## tetragonal Sc2Ni6C [P4/mmm, tetragonal]
DFT-r2SCAN results
density ρ: 7.13 g/cm³
energy above the convex hull of competing phases: 38 meV atom⁻¹
cohesive energy Ec: 5.15 eV atom⁻¹
DOS at the Fermi level: 0.63 per eV per atom

## hexagonal CdTe
r2SCAN+rVV10 results
density ρ: 5.75 g/cm³
energy above the convex hull of competing phases: -285 meV atom⁻¹
cohesive energy Ec: 2.43 eV atom⁻¹
observed: density 5.9 g/cm³ (wurtzite, 300 K); CdTe (F-43m): cohesive energy 2.2 eV per atom

## monoclinic Cd3AsI2Cl [Pm, monoclinic]
DFT-HSE06 results
calculated smallest valence-to-conduction band separation at the same k-point: 1.72 eV

## trigonal WSeS [P-3m1, trigonal]
r2SCAN+rVV10 results
lattice thermal conductivity along the a axis at 300 K from the Boltzmann transport equation with r2SCAN: 80.74 W/m·K
lattice thermal conductivity along the b axis at 300 K (BTE, r2SCAN): 80.74 W/m·K
κph ∥ c (300 K, BTE, r2SCAN): 1.94 W/m·K
phonon mean free path at 50% cumulative lattice thermal conductivity at 300 K (BTE, r2SCAN): 198.7 nm
isotopically pure average lattice thermal conductivity at 300 K (r2SCAN, BTE): 58.88 W/m·K
four-phonon contribution to the total scattering rate of heat-carrying phonons at 300 K (BTE, r2SCAN): 2.6 %

## rhombohedral Ba3Mn2O8 [R-3m, rhombohedral], (01-18) facet
DFT-r2SCAN results
surface energy per unit area: 0.61 J m⁻²

## orthorhombic VNiP [Pnma, orthorhombic]
r2SCAN, with independent particles results
optical constant k of the film at 193 nm: 1.94
Re(ñ) of the film at 193 nm: 2.07

## Rb3FeO3 [C2/m]
DFT-r2SCAN results
iron-57 quadrupolar splitting (QS): 1.34 mm/s

## orthorhombic Sc6Fe2Al [Immm, orthorhombic]
DFT-r2SCAN results
plasma frequency anisotropy ωp,mid/ωp,max along the principal axes: 0.87
solar absorption efficiency of a flat surface: 44 %
visible light transmission (VLT) at 200 nm film thickness: 0.00 %
localized surface plasmon resonance quality factor −ε1/ε2 at 555 nm: 0.13
spectral reflectance at 555 nm: 54 %
polarization contrast in reflectance at 555 nm: 7 points

## rhombohedral IrTe6Cl3 [R-3c, rhombohedral]
r2SCAN+rVV10 results
lattice thermal conductivity along the most conductive direction at 300 K (BTE, r2SCAN): 3.08 W/m·K

## trigonal TlHf3S6 [P-3m1, trigonal]
DFT-r2SCAN results
intraband plasma frequency for a-axis polarisation: 2.90 eV
plasma energy along the b direction: 2.90 eV
Drude plasma frequency for E ∥ c: 0.17 eV

## LaGeBO5 stillwellite [P3_1, trigonal], (10-10) facet
DFT-r2SCAN results
surface energy per unit area: 0.99 J m⁻²

## orthorhombic CaSc2O4 [Cmcm, orthorhombic]
DFT-r2SCAN results
density ρ: 3.89 g/cm³
energy above the convex hull of competing phases: 16 meV atom⁻¹
cohesive energy Ec: 6.75 eV atom⁻¹
observed: CaSc2O4 (Pnma): density 3.89 g/cm³